Computed values

DFT (PBE) predicts that B substituting for Si (site 2 of 2) in WSiC2 (P3m1) (1 in 8) has a cell length a of 3.105 angstrom, a c-axis length of 11.02 angstrom, a mean dopant–neighbour distance over the 4 closest atoms of 1.766 angstrom and a per-atom volume change ΔV/V0 of -1.861 %.